rev-vdW-DF2//r²SCAN+rVV10 run on a-SiO2 (4.1 OH/nm²), reaction O-[C3H9Si]* + AlHMe2 → O-AlHMe* + [C3H9Si]Me (AlHMe2 = hydridodimethylaluminium) at a full inhibitor layer of (dimethylamino)trimethylsilane (bound by SiMe3(NMe2) + H* → SiC3H9* + C2H7N; 2.8 per nm²), A = 1.45 nm² per cell (remark: not checked against measurements; one patch of a glass that a learned potential made; the slab has a lower form) finished: apparent activation energy relative to the separated reactants = 0.71 eV, activation energy from the adsorbed state = 1.24 eV, E(adsorbed products) − E(separated reactants) = -0.49 eV, overall reaction energy, separated reactants to separated products = -1.04 eV
r²SCAN+rVV10 run on hydroxylated monoclinic HfO2(-111), with 2.3 terminal OH and 2.3 bridging OH per nm², reaction O-H* + HfCp(NMe2)3 → O-Hf(NMe2)3* + CpH (HfCp(NMe2)3 = (cyclopentadienyl)tris(dimethylamido)hafnium), 1.31 nm² cell (remark: this method missed its lab check on barriers; a lower path may exist) finished: activation energy from the adsorbed state = 0.95 eV, apparent activation energy relative to the separated reactants = -0.55 eV